According to binary-encounter-Bethe (BEB) theory on Hartree-Fock orbitals with an ωB97M-V threshold, gaseous BBr2 (name: boron dibromide) (remark: not checked against measurements) has a total electron impact ionisation cross-section at 10 eV of 0.207 Å², a total electron impact ionisation cross-section at 12 eV of 0.517 Å², a total electron impact ionisation cross-section at 15 eV of 1.88 Å², a total electron impact ionisation cross-section at 20 eV of 4.37 Å², a total electron impact ionisation cross-section at 30 eV of 7.35 Å² and a total electron impact ionisation cross-section at 50 eV of 9.40 Å².
According to binary-encounter-Bethe (BEB) theory on Hartree-Fock orbitals with an ωB97M-V threshold, gaseous GaH2(SMe) (name: dihydrido(methanethiolato)gallium) (remark: not checked against measurements) has a total electron impact ionisation cross-section at 10 eV of 0.149 Å², a total electron impact ionisation cross-section at 12 eV of 0.756 Å², a total electron impact ionisation cross-section at 15 eV of 2.13 Å², a total electron impact ionisation cross-section at 20 eV of 4.57 Å², a total electron impact ionisation cross-section at 30 eV of 7.76 Å² and a total electron impact ionisation cross-section at 50 eV of 10.1 Å².
At the binary-encounter-Bethe (BEB) theory on Hartree-Fock orbitals with an ωB97M-V threshold level, gaseous Al(allyl) (name: (allyl)aluminium) (remark: not checked against measurements) shows a total electron impact ionisation cross-section at 10 eV of 0.979 Å², a total electron impact ionisation cross-section at 12 eV of 2.08 Å², a total electron impact ionisation cross-section at 15 eV of 3.46 Å², a total electron impact ionisation cross-section at 20 eV of 5.87 Å², a total electron impact ionisation cross-section at 30 eV of 8.95 Å² and a total electron impact ionisation cross-section at 50 eV of 11.0 Å².
At the binary-encounter-Bethe (BEB) theory on Hartree-Fock orbitals with an ωB97M-V threshold level, gaseous THF (name: tetrahydrofuran) (remark: not checked against measurements) shows a total electron impact ionisation cross-section at 10 eV of 0.0573 Å², a total electron impact ionisation cross-section at 12 eV of 0.282 Å², a total electron impact ionisation cross-section at 15 eV of 1.06 Å², a total electron impact ionisation cross-section at 20 eV of 3.25 Å², a total electron impact ionisation cross-section at 30 eV of 6.97 Å² and a total electron impact ionisation cross-section at 50 eV of 10.4 Å².
According to binary-encounter-Bethe (BEB) theory on Hartree-Fock orbitals with an ωB97M-V threshold, gaseous SiH3(NC4H8) (name: (pyrrolidino)silane) (remark: not checked against measurements) has a total electron impact ionisation cross-section at 10 eV of 0.279 Å², a total electron impact ionisation cross-section at 12 eV of 0.623 Å², a total electron impact ionisation cross-section at 15 eV of 2.04 Å², a total electron impact ionisation cross-section at 20 eV of 5.50 Å², a total electron impact ionisation cross-section at 30 eV of 10.8 Å² and a total electron impact ionisation cross-section at 50 eV of 15.2 Å².
At the binary-encounter-Bethe (BEB) theory on Hartree-Fock orbitals with an ωB97M-V threshold level, gaseous MgCl(OSiMe3) (name: chloro(trimethylsiloxo)magnesium) (remark: not checked against measurements) shows a total electron impact ionisation cross-section at 10 eV of 0.0496 Å², a total electron impact ionisation cross-section at 12 eV of 0.583 Å², a total electron impact ionisation cross-section at 15 eV of 2.41 Å², a total electron impact ionisation cross-section at 20 eV of 7.07 Å², a total electron impact ionisation cross-section at 30 eV of 13.2 Å² and a total electron impact ionisation cross-section at 50 eV of 18.1 Å².
At the binary-encounter-Bethe (BEB) theory on Hartree-Fock orbitals with an ωB97M-V threshold level, gaseous MoCl2(OH) (name: dichloro(hydroxo)molybdenum) (remark: not checked against measurements; Hartree-Fock's electronic state may differ from DFT's) shows a total electron impact ionisation cross-section at 10 eV of 0.0628 Å², a total electron impact ionisation cross-section at 12 eV of 0.241 Å², a total electron impact ionisation cross-section at 15 eV of 1.37 Å², a total electron impact ionisation cross-section at 20 eV of 4.21 Å², a total electron impact ionisation cross-section at 30 eV of 8.03 Å² and a total electron impact ionisation cross-section at 50 eV of 11.2 Å².
According to binary-encounter-Bethe (BEB) theory on Hartree-Fock orbitals with an ωB97M-V threshold, gaseous Ta(NEt)F3 (name: (ethylimido)trifluorotantalum) (remark: not checked against measurements; Hartree-Fock's electronic state may differ from DFT's) has a total electron impact ionisation cross-section at 10 eV of 0.0206 Å², a total electron impact ionisation cross-section at 12 eV of 0.485 Å², a total electron impact ionisation cross-section at 15 eV of 1.22 Å², a total electron impact ionisation cross-section at 20 eV of 3.29 Å², a total electron impact ionisation cross-section at 30 eV of 7.51 Å² and a total electron impact ionisation cross-section at 50 eV of 11.6 Å².
According to binary-encounter-Bethe (BEB) theory on Hartree-Fock orbitals with an ωB97M-V threshold, gaseous SiF2(OEt) (name: ethoxodifluorosilicon) (remark: not checked against measurements) has a total electron impact ionisation cross-section at 10 eV of 0.0688 Å², a total electron impact ionisation cross-section at 12 eV of 0.233 Å², a total electron impact ionisation cross-section at 15 eV of 0.637 Å², a total electron impact ionisation cross-section at 20 eV of 2.21 Å², a total electron impact ionisation cross-section at 30 eV of 5.59 Å² and a total electron impact ionisation cross-section at 50 eV of 8.98 Å².
At the binary-encounter-Bethe (BEB) theory on Hartree-Fock orbitals with an ωB97M-V threshold level, gaseous SiCl2(NCMe) (name: (acetonitrile)dichlorosilicon) (remark: not checked against measurements) shows a total electron impact ionisation cross-section at 10 eV of 0.500 Å², a total electron impact ionisation cross-section at 12 eV of 1.17 Å², a total electron impact ionisation cross-section at 15 eV of 3.12 Å², a total electron impact ionisation cross-section at 20 eV of 6.62 Å², a total electron impact ionisation cross-section at 30 eV of 11.5 Å² and a total electron impact ionisation cross-section at 50 eV of 15.3 Å².
According to binary-encounter-Bethe (BEB) theory on Hartree-Fock orbitals with an ωB97M-V threshold, gaseous SiClI2 (name: chlorodiiodosilyl radical) (remark: not checked against measurements) has a total electron impact ionisation cross-section at 10 eV of 0.271 Å², a total electron impact ionisation cross-section at 12 eV of 1.36 Å², a total electron impact ionisation cross-section at 15 eV of 4.09 Å², a total electron impact ionisation cross-section at 20 eV of 8.31 Å², a total electron impact ionisation cross-section at 30 eV of 13.1 Å² and a total electron impact ionisation cross-section at 50 eV of 16.0 Å².
At the binary-encounter-Bethe (BEB) theory on Hartree-Fock orbitals with an ωB97M-V threshold level, gaseous NiF(dmamp) (name: (1-dimethylamino-2-methyl-2-propoxo)fluoronickel) (remark: not checked against measurements; its ionization threshold is unsure; Hartree-Fock's electronic state may differ from DFT's) shows a total electron impact ionisation cross-section at 10 eV of 0.124 Å², a total electron impact ionisation cross-section at 12 eV of 0.436 Å², a total electron impact ionisation cross-section at 15 eV of 1.52 Å², a total electron impact ionisation cross-section at 20 eV of 5.34 Å², a total electron impact ionisation cross-section at 30 eV of 11.9 Å² and a total electron impact ionisation cross-section at 50 eV of 18.5 Å².
According to binary-encounter-Bethe (BEB) theory on Hartree-Fock orbitals with an ωB97M-V threshold, gaseous SnHI2 (name: hydridodiiodotin) (remark: not checked against measurements) has a total electron impact ionisation cross-section at 10 eV of 0.282 Å², a total electron impact ionisation cross-section at 12 eV of 1.74 Å², a total electron impact ionisation cross-section at 15 eV of 4.82 Å², a total electron impact ionisation cross-section at 20 eV of 8.75 Å², a total electron impact ionisation cross-section at 30 eV of 12.9 Å² and a total electron impact ionisation cross-section at 50 eV of 15.0 Å².
At the binary-encounter-Bethe (BEB) theory on Hartree-Fock orbitals with an ωB97M-V threshold level, gaseous GaMe(NH2)2 (name: diamido(methyl)gallium) (remark: not checked against measurements) shows a total electron impact ionisation cross-section at 10 eV of 0.142 Å², a total electron impact ionisation cross-section at 12 eV of 0.607 Å², a total electron impact ionisation cross-section at 15 eV of 1.65 Å², a total electron impact ionisation cross-section at 20 eV of 3.99 Å², a total electron impact ionisation cross-section at 30 eV of 7.34 Å² and a total electron impact ionisation cross-section at 50 eV of 10.3 Å².
According to binary-encounter-Bethe (BEB) theory on Hartree-Fock orbitals with an ωB97M-V threshold, gaseous BCl2(dmp) (name: dichloro(3-dimethylaminopropyl)borane) (remark: not checked against measurements) has a total electron impact ionisation cross-section at 10 eV of 0.0441 Å², a total electron impact ionisation cross-section at 12 eV of 0.589 Å², a total electron impact ionisation cross-section at 15 eV of 2.62 Å², a total electron impact ionisation cross-section at 20 eV of 7.46 Å², a total electron impact ionisation cross-section at 30 eV of 14.9 Å² and a total electron impact ionisation cross-section at 50 eV of 21.2 Å².
At the binary-encounter-Bethe (BEB) theory on Hartree-Fock orbitals with an ωB97M-V threshold level, gaseous [AlMe2(OiPr)]2 (name: isopropoxodimethylaluminium dimer) (remark: not checked against measurements) shows a total electron impact ionisation cross-section at 10 eV of 0.183 Å², a total electron impact ionisation cross-section at 12 eV of 0.813 Å², a total electron impact ionisation cross-section at 15 eV of 3.29 Å², a total electron impact ionisation cross-section at 20 eV of 11.0 Å², a total electron impact ionisation cross-section at 30 eV of 22.7 Å² and a total electron impact ionisation cross-section at 50 eV of 32.6 Å².